DFT results

DFT-PBEsol predicts that the tin sulfide SnS3 in P4/nmm, #129 has an electronic density of states near the Fermi level (within about 0.2 eV) of 0.246 states/eV per atom, a c11 of 142.9 GPa, a c12 of 80.53 GPa, a c13 of 22.36 GPa, a c33 of 41.54 GPa and a c44 of -1.34 GPa.
WC predicts that cubic antiperovskite Ba3SnO has a lowest ω_opt(Γ) (< 0 if imaginary) of 44.50 cm-1.
HSE03 gives monoclinic indium niobate a calculated energy band gap of 4.53 eV.
DFT-PBEsol gives the Ca-Ni-In-Sn compound CaNi4In2Sn in R-3m, #166 a formation energy from the elements of -0.15 eV per atom.
DFT-PBEsol predicts that the W-Ru-Cu compound WRuCu in I4mm, #107 (under biaxial strain of +1% in the (110) plane) has an electronic density of states near the Fermi level (within about 0.2 eV) of 0.922 states/eV per atom, an average electron speed at the Fermi level of 2.163 10⁵ m/s, an E(ε) − E(0) of 4.362 meV/atom and an average in-plane normal stress (+ tensile, − compressive) of 5.262 GPa.
OFR2 predicts that Ga2GeN in P63/mmc has a calculated energy band gap of 0.00 eV.
optPBE-vdW predicts that Zr2STe3 in Pm, #6 has a calculated energy band gap of 0.00 eV.
DFT-PBEsol gives Al5GaN5As in P1 (-1.2% biaxial strain in the (001) plane) an electron band mass of 0.24 m_e.
BLYP predicts that the lanthanum iridium cobalt oxide LaIrCoO6 in P312, #149 has a total magnetic moment per atom of 0.30 Bohr magnetons per atom.
mBEEF predicts that the manganese titanium vanadium selenide MnTiVSe4 in Cm, #8 (AFM ↑↑↓↓) has a total magnetic moment per atom of 0.00 Bohr magnetons per atom.
DD-r²SCANH gives the lead indium oxide Pb2In2O5 in Immm, #71 a calculated energy band gap of 2.31 eV.
PET-MAD-S 1.6+D3(BJ) (machine-learned potential) gives C18Cl12 in C2/c, #15 a lowest ω_opt(Γ) (< 0 if imaginary) of 26.29 cm-1.